Calculated properties

According to r2SCAN+rVV10, chalcopyrite lithium gallium telluride (No. 122) has a mass density of 4.67 g cm⁻³, an energy above the lowest-energy combination of other phases of -20 meV atom⁻¹ and a cohesion energy of 3.13 eV atom⁻¹. According to r2SCAN, TiRuRhIn (No. 129) has a mass density of 9.90 g cm⁻³, an energy above the lowest-energy combination of other phases of -2 meV atom⁻¹, a cohesion energy of 5.38 eV atom⁻¹ and an electronic density of states at the Fermi level N(E_F) of 0.14 per eV per atom. According to r2SCAN, NaAgSe (P4/nmm) has a mass density of 5.36 g cm⁻³, an energy above the lowest-energy combination of other phases of -20 meV atom⁻¹ and a cohesion energy of 2.90 eV atom⁻¹. At the r2SCAN level, NaDyPb2 (No. 123) shows a mass density of 9.22 g cm⁻³ and an electronic density of states at the Fermi level N(E_F) of 0.356 per eV per atom. At the r2SCAN level, Pr2MgPd4Ag2 (No. 12) shows a mass density of 8.85 g cm⁻³, an energy above the lowest-energy combination of other phases of 88 meV atom⁻¹ and an electronic density of states at the Fermi level N(E_F) of 0.42 per eV per atom. According to r2SCAN+rVV10, TaC2O4 (No. 69) has a mass density of 4.19 g cm⁻³, an energy above the lowest-energy combination of other phases of 294 meV atom⁻¹ and a cohesion energy of 6.74 eV atom⁻¹. At the r2SCAN+rVV10 level, PbSnS2 (No. 166) shows a mass density of 6.43 g cm⁻³, an energy above the lowest-energy combination of other phases of 53 meV atom⁻¹ and a cohesion energy of 3.73 eV atom⁻¹. In experiments on PbSnS2 (teallite, Pnma), the density is 6.36 g/cm³ (measured on mineral). According to r2SCAN+rVV10, K4HgAs2 (R-3m) has a mass density of 3.23 g cm⁻³, an energy above the lowest-energy combination of other phases of -67 meV atom⁻¹ and a cohesion energy of 2.06 eV atom⁻¹. At the r2SCAN+D4 level, Cd3Sb2S4Br4 (No. 12) shows a mass density of 4.91 g cm⁻³ and an energy above the lowest-energy combination of other phases of 22 meV atom⁻¹. At the r2SCAN level, lithium peroxide (Li2O2) (No. 15) shows a mass density of 2.22 g cm⁻³ and a cohesion energy of 3.68 eV atom⁻¹. Measurements on Li2O2 (hexagonal, P63/mmc) find a density of 2.31 g/cm³ (298 K). According to r2SCAN, ScTiAl6 (Fm-3m) has a mass density of 3.26 g cm⁻³, an energy above the lowest-energy combination of other phases of 25 meV atom⁻¹, a cohesion energy of 4.22 eV atom⁻¹ and an electronic density of states at the Fermi level N(E_F) of 0.33 per eV per atom. At the r2SCAN+rVV10 level, RbMn2PSe (No. 107) shows a mass density of 4.28 g cm⁻³, an energy above the lowest-energy combination of other phases of 13 meV atom⁻¹ and a cohesion energy of 3.72 eV atom⁻¹.